| compound | case | method | remark | log10 of the first-order rate constant for reaction of the adsorbed species, in s⁻¹, at 250 °C |
|---|---|---|---|---|
| NH2/NH-terminated amorphous Si3N4 (4.3 NH2/nm², 4.3 NH/nm²) | reaction Mo(CO)6 → MoC6O6(NH2)* (in which the surface's Si-N bond parts, with what it took from the surface in brackets) at a full inhibitor layer of pivalic acid (bound by tBuCOOH + NH2* → C5H9O2* + NH3; 3.4 per nm²), in-plane cell area 1.16 nm², pressure of the gas 10 Pa | transition-state theory on ωB97M-V//r²SCAN+rVV10 | not checked against measurements; from a constrained structure, not a true saddle; its edge-sharing tetrahedra may be unusually reactive; one patch of a glass that a learned potential made; the slab has a lower form; with estimated vibrations | -36.5 |
| a-Al2O3 with an OH site density of 7.2 sites/nm² | reaction Mo(cht)(CO)3 → Mo(cht)(CO)2* + CO (Mo(cht)(CO)3 = tricarbonyl(cycloheptatriene)molybdenum) at a full inhibitor layer of acetic acid (bound by AcOH + OH* → C2H3O2* + H2O; 5.4 per nm²), in-plane cell area 1.11 nm², pressure of the gas 10 Pa | transition-state theory on HSE06-D3(BJ)//r²SCAN+rVV10 | not checked against measurements; a surface atom is drawn up, over an unknown barrier; from a constrained structure, not a true saddle; one patch of a glass that a learned potential made; the reference layer relaxed to a lower form; the slab has a lower form; with estimated vibrations | -25.8 |